First-principles data

| formula | case | functional | remark | min. O-Si bond length (to surface) [Å] | O-Si bond length to surface (max) [Å] | O–Ge(surf) bond length [Å] | z coordinate relative to the highest non-hydrogen atom of the slab without adsorbate [Å] |
|---|---|---|---|---|---|---|---|
| (100)-oriented Si0.5Ge0.5 with a bare surface (tilted dimers, p(2×2) superstructure) | O atom (bonded to 2 Si and Ge of the surface) of reacted O2 (split into O (on Si) and O (on Ge and Si)), coverage 0.82 per nm² | r2SCAN+rVV10 | one random arrangement of the alloy; other products may be lower | 1.73 | 1.80 | 1.91 | -2.1 |